Computed values

α-Al2O3 in R-3c, Tc on Al's site, charge +1, spin 3/2, about C3 symmetry, nucleus: Al with 6 O at 1.85 to 1.98 Å, 3.52 Å from the atom with the most spin, mean of 3 alike; DFT-HSE06; quadrupole coupling constant C$_{Q}$(²⁷Al) -1.59 MHz; electric field gradient asymmetry parameter 0.89; net spin within the atom's Voronoi cell 0.003 electrons; net s-electron spin within the atom's projector augmented-wave sphere 0.001 electrons; net p-electron spin within the atom's projector augmented-wave sphere 0.001 electrons; N$_{d}$↑ − N$_{d}$↓ in the atom's PAW sphere 0.001 electrons
tetragonal HfSiO$_{4}$ in I4$_{1}$/amd, #141, missing O atom complexed with F replacing O (V$_{O}$–F$_{O}$), charge -2, spin 1/2, about Cs symmetry, nucleus: O with 1 Si at 1.62 Å and 2 Hf at 2.11 to 2.25 Å, 3.91 Å from the atom with the most spin, mean of 2 alike; DFT-HSE06; ¹⁷O isotropic hyperfine coupling constant -10.5 MHz; ¹⁷O dipolar hyperfine coupling T (A∥ = a$_{iso}$ + 2T) -1.45 MHz; net spin within the atom's Voronoi cell 0.022 electrons; net s-electron spin within the atom's projector augmented-wave sphere 0.001 electrons; net p-electron spin within the atom's projector augmented-wave sphere 0.005 electrons
Al_Si at the (103)[010] symmetric tilt grain boundary in C11b MoSi$_{2}$, 0.99 nm² per solute atom; DFT-PBEsol (remark: not checked against measurements); E$_{seg}$ at the most stable segregation site, relative to a substitutional site in bulk MoSi$_{2}$ (negative if bound) -0.40 eV
N-doped diamond (Fd-3m) with [N] = 5.5×10²¹ cm⁻³ (3.12 at.% on C sites), neutral dopants in a periodic supercell, lattice constants fixed at the undoped r2SCAN values, 3m site symmetry, without SOC; TASK on r2SCAN geometries (remark: not checked against measurements); E$_{V}$(doped) − E$_{V}$(undoped) with the host cores aligned -0.103 eV; Bloch spectral weight of the VB edge 94 %; atom-projected weight of N at the valence band edge E$_{V}$ 6.5 %; exchange splitting of the valence band maximum (minority minus majority spin) 0.094 eV
pristine Rh(111), C atom (in C5H5Co; bonded to H, 2 C and Co; one of 5 alike) of the adsorbed product of the step Co(C5H5)(CO)* → Co(C5H5)* + CO* (earlier: CoCp(CO)2 dissociates at its bond to CO), θ = 1.01 nm⁻²; r2SCAN+rVV10 (remark: may be in another magnetic state; the product may have lower forms); C–H bond length 1.08 Å; lower end of the C–C bond-length range 1.42 Å; d$_{max}$(C–C) 1.43 Å; C–Co bond length 2.07 Å; height above the topmost non-hydrogen atom of the adsorbate-free surface 3.5 Å
diamond (C), Mg at a substitutional site complexed with Ge at a substitutional site (Mg$_{C}$–Ge$_{C}$), charge +1, spin 1/2, about Cs symmetry, nucleus: C with 4 C at 1.49 to 1.54 Å, 2.42 Å from the atom with the most spin; DFT-HSE06; ¹³C hyperfine A-tensor eigenvalue closest to zero 3.47 MHz; middle principal component of the carbon-13 HFC tensor (ordered by magnitude) 3.87 MHz; largest-magnitude principal component of the carbon-13 HFC tensor 11.3 MHz; core-polarization contribution to the ¹³C isotropic hyperfine coupling constant -2.43 MHz
orthorhombic (oIII, Pca2_1) HfO$_{2}$ with 1.56% of its oxygen sites left vacant without charge compensation, (001) film, 0% biaxial strain, Hf$_{32}$O$_{63}$ supercell, uniform switching with O crossing the cation planes via Pbcm; DFT-PBEsol (remark: the same calculation in r2SCAN+rVV10 missed its lab check; real films switch at far lower fields); intrinsic coercive field from the maximum slope of the switching path, forward 18.2 MV/cm; intrinsic coercive field from max. dE/dP along the path, backward switching 18.2 MV/cm
gas-phase ion-pair formation e⁻ + Mg(OH)(acac) → Mg(acac)⁺ + OH⁻ + e⁻, acac: acetylacetonato; ωB97M-V//ωB97X-D3(BJ) (remark: not checked against measurements); thermodynamic threshold energy at 0 K 9.09 eV
bare Ru(0001) surface, band of the W-F stretch of F bonded to Ru and W (mixed with the skeletal bend at W bonded to five F and three Ru; the lower in wavenumber of 2 such; one mode per cell) at the reacting site before the step WF5* → WF4* + F* (earlier: WF6 dissociates at its bond to F), lateral cell size 1.0 nm²; rev-vdW-DF2 (remark: such values missed their lab check in r2SCAN+rVV10); band position (harmonic approximation) 356 1/cm
4H-SiC(000-1) with each top C singly capped by H, 6.1 H per nm² of which are replaced by Br, reaction H(surface) + HBr(g) → Br(surface) + H2(g), lateral cell area of 0.98 nm²; RPBE//r2SCAN+rVV10 (remark: r2SCAN+rVV10 missed its lab check on metals; on the hexagonally stacked one of this polytype's two terraces); mean energy of reaction for building up this coverage from zero 1.19 eV; avg. reaction energy, initial coverage 3.1 nm⁻², final coverage as stated 1.54 eV
diamond cubic Si in Fd-3m, Pt on Si's site next to Se on Si's site, charge 0, spin 1, about C3v symmetry, nucleus: Se with 3 Si at 2.42 Å and 1 Pt at 2.50 Å, part of the defect, 2.5 Å from the atom with the most spin; DD-PBE0 on HSE06 geometries (remark: the ground state is unsure; sensitive to the k-mesh); net spin within the atom's Voronoi cell 0.037 electrons
added Zn atom in a-TiSi, geometry-optimized from the largest cavities, site average; PBEsol on r2SCAN geometries (remark: the same calculation in r2SCAN missed its lab check; a learned potential made the glass; single hops understate the barrier to diffusion); lowest single-hop migration barrier 0.96 eV; solution energy at the transition state of the lowest-barrier hop (bulk Zn reference) 1.51 eV